| compound | space group | case | method | remark | result |
|---|---|---|---|---|---|
| rhombohedral Y$_{2}$Sc$_{2}$Al$_{3}$N$_{7}$ | R$\bar{3}$m | sheared by +1.8% between the [1$\bar{1}$00] and [0001] axes | PET-MAD-S 1.6 (machine-learned potential) | - | strain energy 1.537 meV/atom; τ$_{shear}$ 2.513 GPa |
| hexagonal NiPt | P$\bar{6}$m2 | keeping the NiAg lattice | DFT (PBE) | doubtful | avg. Fermi velocity v$_{F}$ 2.386 10⁵ m/s |
| vanadium diselenide | - | two-dimensional structure, keeping the VS$_{2}$ lattice | DFT (PBE) | - | net spin moment 0.30 μB/atom |
| monoclinic Be$_{2}$NiInAl$_{2}$ | Pm | under an applied pressure of 12 GPa | DFT (PBE) | doubtful: the cells may differ in a second way, such as a distortion that only some of them made, so their differences needn't come from the stated change | lattice constant a 5.484 angstrom; b-axis lattice constant 5.368 angstrom; unit-cell edge length c 5.985 angstrom; mean distance to the closest neighbouring atom 2.230 angstrom; ⟨d$_{NN}$⟩ (In site, 12-fold coordination) 2.779 angstrom |